formula	space group	functional	theoretical direct gap E_g,dir [eV]
InAl6P6As	R3m	HSE06	2.841